Calculated properties

compound & space group & method & elastic constant C33 [GPa] & elastic constant C44 [GPa] & Poisson's ratio (Hill average) & longitudinal speed of sound in a polycrystal [km/s] & transverse speed of sound in a polycrystal [km/s] & elastic Debye temperature [K] \\
\hline
Pt2Pd3Cu & P4/mmm & DFT-r2SCAN & 238.5 & 79.58 & 0.373 & 4.396 & 1.977 & 272.6 \\